Crystal, Symmetry, Case, Method, Remark, Result, experiment
aluminium antimonide, "F-43m, #216", "(1 1 0) surface plane, 8.7 Å thick film", DFT-r2SCAN, -, surface energy 0.65 J/m², -
ordered Mo0.5W0.5N, "P-6m2, #187", "point defect Vac_{N}^{0} (next to 6 Mo), 32-site supercell, all Δμ = 0 relative to the elemental phases", PET-MAD-S 1.6 (machine-learned potential), -, formation energy 1.10 eV, -
Ni3Sn, "P63/mmc, #194", "(0001) surface plane, 8.4 Å thick film", SevenNet-0 (machine-learned potential), -, surface energy 1.21 J/m², -
ordered W0.5Mo0.5Se2, "Pmma, #51", "sheet, 4-layer-thick film", PBE+D3(BJ), -, CBM depth below vacuum 4.00 eV, -
In3Al4P3As4, "R3m, #160", "point defect Si_{P} (site 3 of 3), 1-in-12 replacement", DFT-PBEsol, doubtful, calculated largest energy gap near the Fermi level 0.814 eV, -
PdAuSn8, C222, "(010) surface, 11.5 Å film", vdW-DF-cx, -, electronic DOS in a window of about ±0.2 eV centered on the Fermi energy 0.433 states/eV per atom, -
indium gallium zinc oxide, "R3m, #160", "(11-20) surface plane, 8.2 Å thick film", DFT-HSE06, -, valence band maximum below the vacuum level 7.11 eV, -
orthorhombic lanthanum titanium trioxide, "Pnma, #62", -, SevenNet-l3i5 (machine-learned potential), -, ΔE_f -3.23 eV atom⁻¹, -
CdZnTe2, R3m, "(11-20) surface, 9.0 Å film", DFT-PBEsol, -, valence band maximum below the vacuum level 5.33 eV, -
zinc-blende InP, F-43m, "(110) surface, 4.2 Å film", DFT-r2SCAN, -, surface energy 0.59 J/m², "surface energy 0.86 J/m² ((110) face, fracture surface energy)"
SrCuMnAs2, "I-4m2, #119", "(1 0 0) surface plane, 6.0 Å thick film", DFT-PBEsol, -, surface energy 1.15 J/m², -
Sn3S4Se2, "C2/m, #12", "sheet, 2-layer-thick film", DFT-PBE, -, CBM depth below vacuum 5.22 eV, -
ordered Ba0.5Ca0.5F2, "R-3m, #166", "(11-20) surface plane, 4.2 Å thick film", DFT-PBE, -, avg. NN distance r_NN 2.326 angstrom; slab thickness between the outermost nuclei 2.355 angstrom; separation of the closest pair of atoms 2.274 angstrom, -
L10 NiFe, -, "(1 1 0) surface plane, 7.0 Å thick film", DFT-PBEsol, -, electronic DOS in a window of about ±0.2 eV centered on the Fermi energy 1.024 states/eV per atom; spin polarisation in the vicinity of the Fermi level -68.85 %; highest spin moment of any atom 2.882 μ_B, -
RbLuOS, R3m, -, DFT-r2SCAN, doubtful: it includes the strain energy of another functional's geometry, ΔE_f -2.43 eV atom⁻¹, -
ordered Sn0.25Ge0.625Si0.125, "P3m1, #156", "point defect B_{Si}, 1-in-4 replacement", DFT-r2SCAN, doubtful, substitution energy 0.76 eV, -
hcp technetium, -, "(10-10) surface plane, 14.1 Å thick film", DFT-PBE, -, E_vac − E_F 4.49 eV, Tc (P63/mmc): work function 4.88 eV (polycrystal)
2H-SnS2, P-3m1, "sheet, 3 layers", PBE0@PBE, -, CBM depth below vacuum 4.63 eV, SnS2 (P-3m1): electron affinity 4.24 eV
ordered Ge0.25Si0.75, "Pmma, #51", -, HSE06@PBE, -, calculated smallest direct gap 1.216 eV, -
L12 Pt3Ni, Pm-3m, "neutral Ni-on-Pt antisite, 32-atom cell, Pt-rich", DFT-PBE, -, formation energy 0.40 eV, -
LiCr3O8, "Pnnm, #58", "point defect Vac_{Cr}^{0} (4-fold site), cell size N_atoms = 48", DFT-r2SCAN, not the ground state, highest spin moment of any atom 2.285 μ_B, -
PdNi2, "P-3m1, #164", "(11-20) surface plane, 3.9 Å thick film", DFT-PBEsol, -, avg. NN distance r_NN 2.383 angstrom; slab thickness between the outermost nuclei 2.733 angstrom; separation of the closest pair of atoms 2.246 angstrom, -
tetragonal stannous oxide, -, "point defect Vac_{Sn}^{0}, in-plane strain: +0.5% biaxial, plane: (001), cell size: 32 atoms, μ_O at the O-rich limit", optB86b-vdW, doubtful: it includes the strain energy of another functional's geometry, formation energy -0.67 eV, -
AgBiCrMoO8, "I-4, #82", -, MACE-MPA-0 (machine-learned potential), -, largest normal-mode wavenumber at the simulation cell's Brillouin-zone center 834.2 1/cm; formation energy referenced to the I-4 phases of AgBiCr2O8 and AgBiMo2O8 -5.731 meV per atom, -